Computed values

| formula | system | functional | remark | calculated doping-induced band gap change between the host-like band edges [eV] |
|---|---|---|---|---|
| N-doped InP (F-43m, 6.25% of P sites substituted, 1.2×10²¹ cm⁻³) | non-SOC calculation, ordered array of charge-neutral dopants, undoped r2SCAN+rVV10 cell parameters | TASK on r2SCAN geometries | the same calculation in HSE06 missed its lab check | -0.653 |